[LDA] PdNiSi2 (Pmn21), +1% biaxial strain in the (010) plane: mean atomic volume = 13 Å³/atom